We ran the study of a defect (r²SCAN, against HSE06's band edges) on Ga-site Cd (Cd_{Ga}) in ZB GaAs and found that its defect formation energy at mid-gap under the most favorable growth conditions is 0.33 eV.

When Ir4Fe5 (I4/mmm) is calculated with r2SCAN meta-GGA, the E_form is -0.05 eV atom⁻¹.